Computed values

When the S_N-Be_Al complex in wurtzite aluminium nitride (charge 0, atom: S with 1 Be at 2.12 Å and 3 Al at 2.20 to 2.24 Å, part of the defect) is calculated with r²SCAN, the ground-state q_Bader(S) is -1.67 e.